Simulation summary

r2SCAN+rVV10 with independent particles and HSE06's gap, at 2000 nm gives triclinic Pd3BrCl5 [P-1, No. 2] (gap: HSE06, wavelength: 2000, thickness: 500) a sub-direct-gap refractive index n(2000 nm) of 2.19 and a birefringence Δn at 2000 nm for a photon energy below the direct gap of 0.619.